| formula | system | theory | remark | binding energy E_b of the hafnium 4f7/2 level with respect to the vacuum level of the surface without adsorbates (calibrated to one measured line) [eV] |
|---|---|---|---|---|
| pristine (-111) facet of m-HfO2 | surface Hf atom (bonded to 6 O, and to O of the adsorbate; 1.1 Å below the adsorbate-free surface's top heavy atom; one of 3 alike) beside the adsorbed product of the step Ti(OiPr)4 → Ti(OiPr)3* + OiPr*, surface coverage 0.76 nm⁻² | r2SCAN ΔSCF on r2SCAN+rVV10 geometries | its lab check passed, but had no case like this; its calibration, in a metal, may not carry over; the product may have lower forms; less sure for a transition metal in a compound | 21.54 |